Calculated properties

Within HSE06, NiCoZrSi$_2$ in I-4m2 (+2% uniaxial deformation along [001]) is found to have a V/N of 14 Å3/atom.